chain-C6 adsorbed on Si-terminated PtSi(011) (axes b < a < c), chain-C6: a chain of bare carbon atoms | RPBE//rev-vdW-DF2 (remark: the same calculation in rev-vdW-DF2 missed its lab check) | formation energy (reference species: CH4(g), H2(g)): 12.95 eV
H/Ru(0001) (1 ML, fcc hollow), Xe atom (no bond to the surface) of reacted XeF2 (split into Xe (with no bond to the surface), F (on Ru) and HF (with H from the slab, with no bond to the surface)), adsorbed at a surface density of 0.99 × 10¹⁴ per cm² | r2SCAN on r2SCAN+rVV10 geometries (remark: other products may be lower) | ground-state q_Bader(Xe): 0.01 e | Bader charge on Xe in the core-hole state, including the charge of the hole: 0.93 e | ΔN_Bader of the adsorbate (core-hole state minus ground state, overestimates charge transfer): 0.14
amorphous SiO2 with 4.1 OH per nm², O atom (in C3H8ClOSi; bonded to H and Si; donating an H bond to O) of the adsorbed product of the step O-Si(nPr)Cl2* + H2O → O-Si(nPr)Cl(OH)* + HCl (earlier: Si(nPr)Cl3 binds at O-H and loses Cl as HCl), coverage 0.69 per nm² | HSE06 ΔSCF on r2SCAN+rVV10 geometries (remark: its lab check passed, but had no case like this; one small patch, and a learned potential made the glass; the surface is metastable, as it has a lower form; the product may have lower forms) | O 1s core-electron binding energy (CEBE) from the adsorbate-free substrate's vacuum level on a scale anchored to one measured line: 538.18 eV | ΔEB(O 1s) relative to the substrate line: 0.01 eV
MoF2* dissociation to MoF* + F* at the (321) surface of molybdenum | rev-vdW-DF2 | Mo–F distance in the transition state, breaking bond: 2.54 angstrom | abs(ν_imag) at the TS, rigid slab: 64 cm⁻¹ | Bader charge on the adsorbate in the transition state (net): -0.99 e | change in forward activation energy on including zero-point energy: -0.01 eV
non-defect O atom near the interface of a-InGaZnO4 with an a-Al2O3 overlayer, 2.0 Å into the amorphous Al2O3 from interface 1, total charge +1, reaction: O-H → H on another O, sought towards the channel's middle | HSE06 + transition-state theory with a kT/h prefactor (remark: one path at one site in one model; not checked against measurements) | log10 of the ZPE-corrected reverse rate constant in s⁻¹ at 125 °C: 9.7 | log10 of the ZPE-corrected reverse rate constant in s⁻¹ at 400 °C: 11.3
amorphous multicomponent oxide with In, Ga and Zn cations in a mole ratio of 1:3:2, Ga atom (with a share of the trapped electrons; neighbours O at 1.88, 1.89 and 1.90 Å; nearest metal Ga at 2.48 Å; 1.66 Å from the defect) at an O vacancy holding one H (charge -1; as H on metal; the missing O was bonded to 1 In and 2 Ga; nearest metals Ga at 1.5 Å, Ga at 1.7 Å, In at 2.7 Å, Zn at 3.1 Å and In at 3.5 Å) | HSE06 ΔSCF on r2SCAN geometries (remark: not checked against measurements; a learned potential made the glass; metals trap two of the electrons, and in HSE06 such forms are almost never as stable as charge +1; without the cell's charged background, about 0.2 eV higher per unit of positive charge) | ΔBE(Ga 2p) relative to the Ga mean in the defect-free film: -0.35 eV
interstitial O2 in a-InGaZnO with In:Ga:Zn = 2:1:3 | DFT-r2SCAN (remark: a learned potential made the glass; not checked against measurements, and a related check on crystals missed) | standard deviation over sites beside voids of the effective correlation energy U: 0.33 eV
rutile TiO2 (P42/mnm), Cu on Ti's site, charge +2, spin 5/2, about C1 symmetry, nucleus: O with 3 Ti at 1.92 to 2.09 Å, 3.49 Å from the atom with the most spin, mean of 2 alike | DD-PBE0 on HSE06 geometries (remark: a lower, rearranged state exists) | ¹⁷O hyperfine coupling (Axx + Ayy + Azz)/3: -2.47 MHz | ¹⁷O axial hyperfine parameter b with A∥ = a + 2b: 1.40 MHz | ¹⁷O CQ: -1.70 MHz | local spin population from Voronoi analysis: 0.078 electrons
CoCl2···H pre-reaction complex for gas-phase abstraction leading to CoCl + HCl, triplet state | PW6B95-D3(BJ)//ωB97X-D3(BJ) (remark: not checked against measurements) | ΔH(298 K) relative to separated reactants: -116.1 kJ mol⁻¹
amorphous multicomponent oxide with In, Ga and Zn cations in a mole ratio of 5:1:6, In atom (bonded to 5 O; 3.76 Å from the defect) at interstitial H (charge +1; as a hydroxyl; nearest metals Zn at 2.2 Å, Zn at 2.5 Å, In at 2.6 Å, In at 2.7 Å and Ga at 2.9 Å) | LAK on r2SCAN geometries (remark: such values missed their lab check, which had only other elements; a learned potential made the glass; the sign means little, as η is near 1) | C_Q(¹¹⁵In): 172 MHz
bare (001) surface of monoclinic WO3, reaction MoO2Cl2 → MoO2Cl* + Cl* (dissociative adsorption), 1.08 nm² surface cell | HSE06-D3(BJ)//r2SCAN+rVV10 (remark: r2SCAN+rVV10 missed its lab check on barriers) | activation barrier relative to the adsorbed state: 0.50 eV | TS energy vs. separated reactants: -0.53 eV | reverse barrier: 0.03 eV | overall kinetic barrier (largest cumulative energy climb between any state and a later one): 0.50 eV
undercoordinated Si atom (two bonds to O, one to Si, one dangling) near the boundary between SiO2 and the (110) surface of Si0.75Ge0.25 strained to a Si substrate, 1.4 Å into the amorphous SiO2 from interface 1, total charge 0, reaction: Si• + H2O → Si-OH + H | LC-ωPBE (remark: one path at one site in one model; the released atom ends up bonded, not free; an end point may not be fully relaxed; more than one step, with one saddle converged; the path dips below its start; not checked against measurements) | forward energy barrier: 0.59 eV
gaseous InFCl2 | RPBE//r2SCAN+rVV10 (remark: only r2SCAN+rVV10 has a lab check's verdict) | dimerization energy per dimer, negative if bound: -1.38 eV
gas-phase dissociative electron attachment e⁻ + MoCpCl → MoCl⁻ + Cp | ωB97M-V//ωB97X-D3(BJ) (remark: not checked against measurements; a ground state's spin is unsure) | thermochemical reaction threshold ΔE(0 K): 2.71 eV
the reaction Mo((CH3)3CN)2(N(CH3)2)2(NH3)* → Mo((CH3)3CN)2(HN(CH3)2)(N(CH3)2)(NH2)* on Mo/N-terminated β-Mo2N(001) | optB88-vdW//rev-vdW-DF2 (remark: this method puts whole depositions too far uphill; the program warned about an electronic state) | ΔE_rxn (species adsorbed separately): 0.06 eV
orthorhombic antipolar HfO2 (space group No. 61, Pbca) containing beryllium on 6.25% of its cation sites and charge-balancing oxygen vacancies on 3.12% of its O sites, fully relaxed, single Hf30Be2O62 SQS | r2SCAN+rVV10 (remark: not checked against measurements) | energy referenced to the polar Pca21 structure: -4.6 meV per formula unit